r²SCAN gives rhombohedral CuPt2Ir2 in #166 a mass per unit volume of 19.62 g/cm³, an energy relative to the most stable decomposition products of 37 meV atom⁻¹, an E_coh of 5.93 eV/atom and a Fermi-level density of states of 0.91 per eV per atom.

r²SCAN predicts that monoclinic In8Mg2Na12Ge2Se5S19 in #6 has a mass per unit volume of 3.94 g/cm³, an energy relative to the most stable decomposition products of 49 meV atom⁻¹ and an E_coh of 3.39 eV/atom.

r²SCAN predicts that hexagonal AlAuTi in #194 has a mass per unit volume of 9.19 g/cm³, an energy relative to the most stable decomposition products of -33 meV atom⁻¹, an E_coh of 4.46 eV/atom and a Fermi-level density of states of 0.57 per eV per atom.

optB86b-vdW predicts that triclinic AuSeO3 in #2 has a mass per unit volume of 6.87 g/cm³ and an energy relative to the most stable decomposition products of 34 meV atom⁻¹.

r²SCAN gives rhombohedral MgSiB2O6 in #148 a mass per unit volume of 3.45 g/cm³, an energy relative to the most stable decomposition products of 61 meV atom⁻¹ and an E_coh of 6.36 eV/atom.

r²SCAN gives cubic SnNiNb in #216 a mass per unit volume of 8.42 g/cm³, an energy relative to the most stable decomposition products of 97 meV atom⁻¹, an E_coh of 4.97 eV/atom and a Fermi-level density of states of 1.12 per eV per atom.

r²SCAN predicts that orthorhombic silver nickelate in #62 has a mass per unit volume of 6.95 g/cm³, an energy relative to the most stable decomposition products of 93 meV atom⁻¹ and an E_coh of 4.01 eV/atom.

r²SCAN predicts that hexagonal NiCoSi in #194 has a mass per unit volume of 7.54 g/cm³, an energy relative to the most stable decomposition products of 34 meV atom⁻¹ and a Fermi-level density of states of 0.26 per eV per atom.

r2SCAN+rVV10 gives hexagonal BeCd3Te4 in #186 a mass per unit volume of 5.71 g/cm³, an energy relative to the most stable decomposition products of 22 meV atom⁻¹ and an E_coh of 2.72 eV/atom.

r²SCAN predicts that trigonal Sc6Zr14CdB38Bi in #156 has a mass per unit volume of 5.77 g/cm³, an energy relative to the most stable decomposition products of 29 meV atom⁻¹, an E_coh of 6.69 eV/atom and a Fermi-level density of states of 0.19 per eV per atom.

r2SCAN+rVV10 gives tetragonal SnPt3HfSc2Sb2 in #119 a mass per unit volume of 10.62 g/cm³, an energy relative to the most stable decomposition products of 3 meV atom⁻¹ and an E_coh of 5.95 eV/atom.

r²SCAN predicts that Rh2Hf3O9 in C2/c has a mass per unit volume of 8.83 g/cm³, an energy relative to the most stable decomposition products of 127 meV atom⁻¹ and an E_coh of 6.60 eV/atom.

r2SCAN+rVV10 gives tetragonal CuBiI4 in #91 a mass per unit volume of 5.83 g/cm³, an energy relative to the most stable decomposition products of 23 meV atom⁻¹ and an E_coh of 2.47 eV/atom.

r2SCAN+rVV10 predicts that monoclinic OsAs4 in #14 has a mass per unit volume of 8.69 g/cm³, an energy relative to the most stable decomposition products of 80 meV atom⁻¹ and an E_coh of 4.24 eV/atom.

r²SCAN gives Ba4Mg3Al4O12 in I4/mmm a mass per unit volume of 3.22 g/cm³, an energy relative to the most stable decomposition products of 188 meV atom⁻¹ and an E_coh of 5.55 eV/atom.

r²SCAN predicts that monoclinic NbRuAg2O6 in #5 has a mass per unit volume of 6.20 g/cm³, an energy relative to the most stable decomposition products of 65 meV atom⁻¹ and an E_coh of 4.93 eV/atom.

r2SCAN+rVV10 predicts that tetragonal Ru4Y5Te5 in #85 has a mass per unit volume of 7.69 g/cm³, an energy relative to the most stable decomposition products of 289 meV atom⁻¹, an E_coh of 5.21 eV/atom and a Fermi-level density of states of 0.43 per eV per atom.

r²SCAN predicts that InAlO3 in Pnma has a mass per unit volume of 5.31 g/cm³, an energy relative to the most stable decomposition products of 19 meV atom⁻¹ and an E_coh of 5.46 eV/atom.

r2SCAN+rVV10 gives tetragonal SnMgNa2Se4 in #121 a mass per unit volume of 4.28 g/cm³, an energy relative to the most stable decomposition products of 43 meV atom⁻¹ and an E_coh of 3.34 eV/atom.

r2SCAN+rVV10 gives Hf16Ta2CdGa4C12Bi4 in P2/m a mass per unit volume of 11.52 g/cm³, an energy relative to the most stable decomposition products of 21 meV atom⁻¹, an E_coh of 6.98 eV/atom and a Fermi-level density of states of 0.23 per eV per atom.

r²SCAN gives cubic YLa3Se6 in #206 a mass per unit volume of 4.96 g/cm³, an energy relative to the most stable decomposition products of 45 meV atom⁻¹ and an E_coh of 5.38 eV/atom.

revTPSS predicts that rhombohedral Ir3La in #166 has a mass per unit volume of 16.37 g/cm³ and a Fermi-level density of states of 0.91 per eV per atom.

r²SCAN predicts that trigonal ScPtTe in #164 has a mass per unit volume of 7.52 g/cm³, an E_coh of 4.97 eV/atom and a Fermi-level density of states of 0.103 per eV per atom.

r2SCAN+U gives triclinic Co7Li16Cs16BO32 in #1 a mass per unit volume of 4.44 g/cm³ and an energy relative to the most stable decomposition products of 28 meV atom⁻¹.

r²SCAN predicts that KTi2Ta4Bi2 in I4/mmm has a mass per unit volume of 10.86 g/cm³, an energy relative to the most stable decomposition products of 40 meV atom⁻¹, an E_coh of 5.34 eV/atom and a Fermi-level density of states of 0.83 per eV per atom.

r²SCAN predicts that K2Al2Sb2O9 in P-3c1 has a mass per unit volume of 4.37 g/cm³ and an E_coh of 4.74 eV/atom.

r2SCAN+rVV10 predicts that trigonal H6Si2C2O3 in #150 has a mass per unit volume of 1.36 g/cm³, an energy relative to the most stable decomposition products of 33 meV atom⁻¹ and an E_coh of 4.86 eV/atom.

r²SCAN predicts that monoclinic AlGaGeO5 in #14 has a mass per unit volume of 5.68 g/cm³, an energy relative to the most stable decomposition products of 67 meV atom⁻¹ and an E_coh of 5.37 eV/atom.

r²SCAN gives orthorhombic Co2CaBaSi2 in #51 a mass per unit volume of 4.25 g/cm³, an energy relative to the most stable decomposition products of 37 meV atom⁻¹, an E_coh of 4.25 eV/atom and a Fermi-level density of states of 0.57 per eV per atom.

r²SCAN predicts that trigonal Zr6Sc2CaC4O8 in #164 has a mass per unit volume of 4.65 g/cm³ and an E_coh of 7.13 eV/atom.

r2SCAN+rVV10 gives orthorhombic Pd3ZnF8 in #65 a mass per unit volume of 5.60 g/cm³, an energy relative to the most stable decomposition products of 27 meV atom⁻¹ and an E_coh of 3.54 eV/atom.

r²SCAN predicts that rhombohedral Ni2ScTb2 in #148 has a mass per unit volume of 7.65 g/cm³, an energy relative to the most stable decomposition products of 20 meV atom⁻¹ and a Fermi-level density of states of 0.87 per eV per atom.